Ir1 Lu2 Ru1 [No. 225], using the Sc$_{2}$RuIr cell parameters
functional: PBEsol
elastic constant C44: 105.3 GPa
Poisson's ratio (Hill average): 0.322
longitudinal speed of sound in a polycrystal: 4.785 km/s
transverse speed of sound in a polycrystal: 2.451 km/s
elastic Debye temperature: 324.2 K

Hf1 O4 Pt1 [No. 109]
functional: MACE-MPA-0 (machine-learned potential)
elastic constant C44: 71.36 GPa
Poisson's ratio (Hill average): 0.355
longitudinal speed of sound in a polycrystal: 5.354 km/s
transverse speed of sound in a polycrystal: 2.539 km/s
elastic Debye temperature: 371.1 K

Ge1 La1 Ni2 Sb1 [No. 129]
functional: PET-OMat-S (machine-learned potential)
elastic constant C44: 21.43 GPa
Poisson's ratio (Hill average): 0.354
longitudinal speed of sound in a polycrystal: 4.297 km/s
transverse speed of sound in a polycrystal: 2.042 km/s
elastic Debye temperature: 257.3 K

C2 Se1 Te1 Ti4 [No. 187]
functional: SevenNet-l3i5 (machine-learned potential)
elastic constant C44: 44.63 GPa
Poisson's ratio (Hill average): 0.337
longitudinal speed of sound in a polycrystal: 5.858 km/s
transverse speed of sound in a polycrystal: 2.903 km/s
elastic Debye temperature: 397.1 K

Pt3Co3Ni4 [P3m1]
functional: EAM (force field)
elastic constant C44: 60.66 GPa
Poisson's ratio (Hill average): 0.357
longitudinal speed of sound in a polycrystal: 4.408 km/s
transverse speed of sound in a polycrystal: 2.077 km/s
elastic Debye temperature: 302.6 K

As1 Ga6 P3 Sb2 [No. 156]
functional: PET-MAD-S 1.6 (machine-learned potential)
elastic constant C44: 36.68 GPa
Poisson's ratio (Hill average): 0.240
Vickers hardness (empirical estimate): 6.089 GPa
longitudinal speed of sound in a polycrystal: 4.901 km/s
transverse speed of sound in a polycrystal: 2.866 km/s
elastic Debye temperature: 330.9 K

Ce2 Cu1 O4 [No. 139]
functional: MACE-MPA-0 (machine-learned potential)
elastic constant C44: 33.72 GPa
Poisson's ratio (Hill average): 0.325
longitudinal speed of sound in a polycrystal: 5.457 km/s
transverse speed of sound in a polycrystal: 2.776 km/s
elastic Debye temperature: 389.7 K

Cr4Fe [I4/m]
functional: MEAM (force field)
elastic constant C44: 107.5 GPa
Poisson's ratio (Hill average): 0.272
longitudinal speed of sound in a polycrystal: 6.662 km/s
transverse speed of sound in a polycrystal: 3.728 km/s
elastic Debye temperature: 541.2 K

Co1 Ga1 Mn1 [No. 107]
functional: PET-OMat-S (machine-learned potential)
elastic constant C44: 83.03 GPa
Poisson's ratio (Hill average): 0.326

YMnNiP2 [I-4m2]
functional: MACE-MPA-0 (machine-learned potential)
elastic constant C44: 73.75 GPa
Poisson's ratio (Hill average): 0.243
longitudinal speed of sound in a polycrystal: 5.874 km/s
transverse speed of sound in a polycrystal: 3.421 km/s
elastic Debye temperature: 466.4 K

Au1 Cu1 In2 Pb4 [No. 156]
functional: PET-MAD-S 1.6 (machine-learned potential)
elastic constant C44: 15.85 GPa
Poisson's ratio (Hill average): 0.376
longitudinal speed of sound in a polycrystal: 2.586 km/s
transverse speed of sound in a polycrystal: 1.154 km/s
elastic Debye temperature: 129.4 K

RuAuP [F-43m]
functional: r²SCAN
elastic constant C44: 28.80 GPa
Poisson's ratio (Hill average): 0.414
longitudinal speed of sound in a polycrystal: 4.543 km/s
transverse speed of sound in a polycrystal: 1.742 km/s
elastic Debye temperature: 236.3 K

Fe2 Mn1 Pd5 Pt2 [No. 123]
functional: MACE-MPA-0 (machine-learned potential)
elastic constant C44: 91.61 GPa
Poisson's ratio (Hill average): 0.334
longitudinal speed of sound in a polycrystal: 4.724 km/s
transverse speed of sound in a polycrystal: 2.357 km/s
elastic Debye temperature: 320.7 K

Hf2MnPt9 [P4/mmm]
functional: SevenNet-l3i5 (machine-learned potential)
elastic constant C44: 78.90 GPa
Poisson's ratio (Hill average): 0.350
longitudinal speed of sound in a polycrystal: 4.072 km/s
transverse speed of sound in a polycrystal: 1.958 km/s
elastic Debye temperature: 258.9 K

Cd3 Mg3 Se5 Te1 [No. 156]
functional: PET-OMat-S (machine-learned potential)
elastic constant C44: 6.20 GPa
Poisson's ratio (Hill average): 0.392
longitudinal speed of sound in a polycrystal: 3.562 km/s
transverse speed of sound in a polycrystal: 1.502 km/s
elastic Debye temperature: 163.8 K

Al1 Cu1 Zr1 [No. 189]
functional: PET-OMAD-S (machine-learned potential)
elastic constant C44: 90.86 GPa
Poisson's ratio (Hill average): 0.262
longitudinal speed of sound in a polycrystal: 5.754 km/s
transverse speed of sound in a polycrystal: 3.266 km/s
elastic Debye temperature: 427.2 K